Calculations on Pd5PtGeSi2 (space group Amm2) with PET-OMat-S (machine-learned potential) yield a formation energy of -0.6 eV/atom.

Calculations on Sc2GaAlO6 (space group R3, No. 146) with LDA (remark: doubtful: it includes the strain energy of another functional's geometry) yield a formation energy of -3.3 eV/atom.

Calculations on Mo2CoNi (space group Pmmm, No. 47) with PBE yield a formation energy of 0.0 eV/atom.

Calculations on TiSiC2 (space group P3m1, No. 156) with PBEsol yield a formation energy of -0.1 eV/atom.

With r²SCAN+rVV10, we obtain for BaSrW2O6 (space group Fm-3m, No. 225) (remark: doubtful: it includes the strain energy of another functional's geometry) a formation energy of -2.6 eV/atom.

Measurements on GeBi4Te7 (P-3m1) find a formation enthalpy of -191 kJ/mol. Calculations on GeBi4Te7 (space group P-3m1, No. 164) with PBEsol (remark: doubtful: it includes the strain energy of another functional's geometry) yield a formation energy of -0.2 eV/atom.

Calculations on YSc2GaN4 (space group C2/m) with PBE (remark: doubtful: it includes the strain energy of another functional's geometry) yield a formation energy of -1.3 eV/atom.

As measured, MgTl (Pm-3m) has a formation enthalpy of -12 kcal/mol (298 K). Calculations on B2 MgTl (space group Pm-3m) with PBEsol yield a formation energy of -0.1 eV/atom.

With SCAN, we obtain for La2Ru6InSi3 (space group Pmm2, No. 25) (remark: doubtful: it includes the strain energy of another functional's geometry) a formation energy of -0.5 eV/atom.

Calculations on SrPbO2 (space group P4/mmm, No. 123) with PBEsol yield a formation energy of -2.0 eV/atom.

Calculations on Cd2V2O7 (space group C2/m) with PBE+U yield a formation energy of -2.1 eV/atom.

Calculations on NaLiAu2Te2 (space group P-3m1) with PBE yield a formation energy of -0.5 eV/atom.